{"compound": "calcium potassium selenide (CaK2Se2)", "space_group": "P-3m1, No. 164", "system": "under biaxial strain of +1.6% in the (10-10) plane, other dimensions fixed", "method": "PBEsol+D3(BJ)", "remark": "doubtful", "m_h* (harmonic average over directions) [m_e]": 2.230}
{"compound": "C4H5NO4S", "space_group": "P-1, No. 2", "method": "r2SCAN+D3(BJ)", "remark": "doubtful", "m_h* (harmonic average over directions) [m_e]": 6.953}
{"compound": "C8H16N2O8S2", "space_group": "P-1, No. 2", "system": "-1.5% strain along the [001] axis, no transverse cell relaxation", "method": "HSE06+D3", "remark": "doubtful", "m_h* (harmonic average over directions) [m_e]": 8.085}
{"compound": "AgSSb", "space_group": "Pnma, No. 62", "method": "r2SCAN", "m_h* (harmonic average over directions) [m_e]": 0.209, "modulus of rigidity (Hill average) [GPa]": 12.16, "VRH Young's modulus [GPa]": 33.56, "Poisson's ratio (Voigt–Reuss–Hill average)": 0.380, "longitudinal wave velocity of the polycrystalline aggregate [km/s]": 3.429}
{"compound": "ruthenium phosphide (RuP4)", "space_group": "C2221, No. 20", "system": "lattice fixed to that of FeP4", "method": "r2SCAN", "m_h* (harmonic average over directions) [m_e]": 0.320}
{"compound": "C6H18Cr2N12", "space_group": "R-3", "system": "+0.8% uniaxial strain along [1-100]", "method": "r2SCAN+rVV10", "remark": "doubtful", "m_h* (harmonic average over directions) [m_e]": 6.605}
{"compound": "P2Se3", "space_group": "P-3m1, No. 164", "method": "HSE06+D3(BJ)", "remark": "doubtful", "m_h* (harmonic average over directions) [m_e]": 0.271}
{"compound": "Bi4Se7Si", "space_group": "P-3m1, No. 164", "method": "r2SCAN+rVV10", "remark": "doubtful", "m_h* (harmonic average over directions) [m_e]": 0.277}
{"compound": "MgWN2", "space_group": "P63/mmc", "method": "PBEsol", "m_h* (harmonic average over directions) [m_e]": 0.365}
{"compound": "Pb6STe5", "space_group": "C2/m, No. 12", "system": "biaxially strained by -2% in the (010) plane", "method": "r2SCAN", "m_h* (harmonic average over directions) [m_e]": 0.126, "strain energy [meV per atom]": 7.529, "avg. in-plane stress (+ = tension) [GPa]": -1.849}
{"compound": "HfS3Se3Zr2", "space_group": "R3, No. 146", "method": "rev-vdW-DF2", "m_h* (harmonic average over directions) [m_e]": 0.291}
{"compound": "BI3", "space_group": "P63/m, No. 176", "method": "r2SCAN", "m_h* (harmonic average over directions) [m_e]": 2.270}
{"compound": "BaH4O4P2", "space_group": "Ccce, No. 68", "system": "ε_[001] = +0.5%, uniaxial", "method": "BLYP+D3(BJ)", "remark": "doubtful: it relaxed to a cell whose proportions differ from the given one's by over 8%", "m_h* (harmonic average over directions) [m_e]": 1.361, "strain energy [meV per atom]": 0.205, "uniaxial stress σ (positive in tension) [GPa]": 0.273}
{"compound": "sodium lanthanum hafnium oxide (NaLaHf2O6)", "space_group": "P4/mmm, No. 123", "method": "SCAN", "remark": "doubtful", "m_h* (harmonic average over directions) [m_e]": 1.608}
{"compound": "Ge2O8TiZr", "space_group": "I-4, No. 82", "system": "biaxially strained by -1.2% in the (001) plane", "method": "PBEsol", "remark": "doubtful", "m_h* (harmonic average over directions) [m_e]": 1.535}
{"compound": "C20H20S2", "space_group": "P-1", "system": "at 0.5 GPa", "method": "rVV10", "remark": "doubtful: it relaxed to a cell whose proportions differ from the given one's by over 8%", "m_h* (harmonic average over directions) [m_e]": 3.026}
{"compound": "sodium silver thallium fluoride (Na2AgTlF6)", "space_group": "R3, No. 146", "system": "under biaxial strain of -3% in the (11-20) plane, other dimensions fixed", "method": "LDA", "remark": "doubtful", "m_h* (harmonic average over directions) [m_e]": 7.779}
{"compound": "elpasolite Br6Cs2NaY", "space_group": "Fm-3m, No. 225", "system": "biaxially strained by -0.8% in the (001) plane", "method": "PBEsol", "remark": "doubtful", "m_h* (harmonic average over directions) [m_e]": 1.280}
{"compound": "Rb2LiAuH6", "space_group": "I4/mmm", "system": "+1% uniaxial strain along [100]", "method": "PBEsol+D3", "remark": "doubtful", "m_h* (harmonic average over directions) [m_e]": 0.826}
{"compound": "Rb2Sb2OSe3", "space_group": "P1", "method": "r2SCAN", "remark": "doubtful", "m_h* (harmonic average over directions) [m_e]": 4.130}
{"compound": "lanthanum lutetium oxide (LaLuO3)", "space_group": "P3m1, No. 156", "system": "under biaxial strain of +1.6% in the (11-20) plane, other dimensions fixed", "method": "PBEsol", "remark": "doubtful", "m_h* (harmonic average over directions) [m_e]": 1.159}
{"compound": "Br2Cl2Li2Mg", "space_group": "Cmmm, No. 65", "method": "vdW-DF2", "remark": "doubtful", "m_h* (harmonic average over directions) [m_e]": 1.213}
{"compound": "B2CaF8", "space_group": "P-3m1, No. 164", "system": "under biaxial strain of +1.6% in the (0001) plane, other dimensions fixed", "method": "LDA", "remark": "doubtful: it relaxed to a cell whose proportions differ from the given one's by over 8%", "m_h* (harmonic average over directions) [m_e]": 6.088, "strain energy [meV per atom]": 2.452, "avg. in-plane stress (+ = tension) [GPa]": 2.168}
{"compound": "lead mercury selenide (PbHgSe2)", "space_group": "Pnma, No. 62", "method": "r2SCAN", "remark": "doubtful", "m_h* (harmonic average over directions) [m_e]": 0.442}